First-principles data

With rev-vdW-DF2, we obtain for Mo((CH3)3CN)(NH) adsorbed on Mo/N-terminated β-Mo2N(001) (remark: the program warned about an electronic state) a shortest Mo(adsorbate)–Mo(surface) bond length of 2.66 angstrom, a nearest-neighbour N_ads–Mo_surf distance of 2.07 angstrom, a C–C bond distance in the adsorbate of 1.54 angstrom, a maximum Mo–N bond distance in the adsorbate of 1.92 angstrom and a d(C–N) in the adsorbate of 1.46 angstrom.
With rev-vdW-DF2, we obtain for Mo(CH2CHCH)Cp(CO)2 adsorbed on Mo(110) a shortest Mo(adsorbate)–Mo(surface) bond length of 2.68 angstrom, a nearest-neighbour C_ads–Mo_surf distance of 2.14 angstrom, a nearest-neighbour H_ads–Mo_surf distance of 2.07 angstrom, a nearest-neighbour O_ads–Mo_surf distance of 2.07 angstrom, a maximum Mo–C bond distance in the adsorbate of 2.46 angstrom and a longest C–C bond in the adsorbed species of 1.46 angstrom.